When the (0 0 1) face of tetragonal Ag4 Ba1 Sb2 (space group P42/mnm) (11.2 Å thick film) is calculated with r²SCAN, the mean distance to the nearest neighbour is 2.871 Å, the distance between the film's outermost nuclei is 9.676 Å and the shortest distance between two atoms is 2.739 Å.
We ran MACE-MPA-0 (machine-learned potential) on the (1 0 0) face of monoclinic Au5 Pd7 (space group C2/m) (19.2 Å thick film) and found that its surface energy is 1.20 J/m2.
When rhombohedral Ca1 F1 N1 Sr1 (space group R3m) is calculated with optB86b-vdW, the calculated band gap is 1.82 eV.
We ran HSEsol on the (1 0 0) face of tetragonal La1 Pt2 Sc1 Zn1 (space group I-4m2) (8.1 Å thick film) and found that its work function is 3.42 eV.
When a neutral Hf-on-Zr antisite (site 3 of 3) in Hf3Zr3CN5 (space group Pmm2) (24-atom cell) is calculated with r²SCAN, the mean outward shift of the defect site's first shell of neighbours is -0.040 Å and the largest shift of a host atom is 0.044 Å.
When tetragonal Hf1 Mo2 O18 Ti1 W2 (space group I4mm) is calculated with r²SCAN (remark: doubtful: two programs disagree under PBEsol), the density of states within about 0.4 eV of the Fermi level is 0.197 states/eV per atom.
We ran HSE on Zn replacing Mg (ZnMg) in tetragonal Al3 Ca2 Mg1 Pt4 (space group P-4m2) (1-in-4 replacement) and found that its substitution energy is 0.13 eV.
When triclinic Al1 B1 Ga2 N8 Sc4 (space group P1) is calculated with PET-MAD-S 1.6 (machine-learned potential), the bulk modulus is 121 GPa.